| Formula | Space group | System | Theory | DOS within ~0.4 eV of EF [states/eV per atom] |
|---|---|---|---|---|
| cubic K2HfTaO6 | Fm-3m | Cs_K, substituted fraction x = 1/8 | AM05 | 0.524 |